Computed values

[r2SCAN+U] tetragonal NiO4Pr2 (P42/ncm), (1 0 0)-oriented surface (remark: may be polar): surface formation energy = 2.2 J m⁻²